GeSi5 in Imm2, -2.25% uniaxial strain parallel to [010] by GFN1-xTB (tight binding) -> strain energy per atom 4.373 meV atom⁻¹, tension-positive uniaxial stress -2.816 GPa